Computed values

Q: What does PBEsol ΔSCF on r2SCAN+rVV10 geometries give for a surface Si atom (bonded to 3 Si, and to O of the adsorbate; level with the adsorbate-free surface's top heavy atom) beside reacted acetylacetone (enol) (turned into C5H9O2 (with H from the slab, on Si)) on Si(111), with one H on each top Si atom (coverage 0.87 per nm²) (remark: other products may be lower)?
A: The core-level Si 2p3/2 binding energy (from the vacuum level of the adsorbate-free surface, calibrated to one measured line) is 104.83 eV and the core-level Si 2p3/2 binding-energy shift (relative to the substrate's own line) is 0.71 eV.